First-principles data

PBEsol on HSE06 geometries gives a magnesium-on-boron substitution next to a carbon-on-boron substitution in h-boron nitride (P6₃/mmc) (at the measured lattice, charge -1, spin 1/2, about C1 symmetry, nucleus: B with 3 N at 1.40 to 1.49 Å, 2.46 Å from the atom with the most spin) (remark: this charge is never the stable one) an isotropic ¹¹B hyperfine coupling a of 4.73 MHz, an axial ¹¹B hyperfine coupling b (A∥ = a + 2b) of 6.40 MHz, a quadrupole coupling eQVzz/h of ¹¹B of 2.80 MHz and a net spin on the atom (in its Voronoi cell) of 0.094 electrons. PBEsol on HSE06 geometries predicts that B on Mg's site next to Sc on Mg's site in MgO (Fm-3m) (charge -1, spin 1/2, about Cs symmetry, nucleus: B with 1 O at 1.37 Å, 2 Mg at 2.33 Å and 1 Sc at 2.38 Å, part of the defect and with the most spin) has an isotropic ¹¹B hyperfine coupling a of 204 MHz, an axial ¹¹B hyperfine coupling b (A∥ = a + 2b) of 32.5 MHz, a quadrupole coupling eQVzz/h of ¹¹B of 3.72 MHz and a net spin on the atom (in its Voronoi cell) of 0.520 electrons.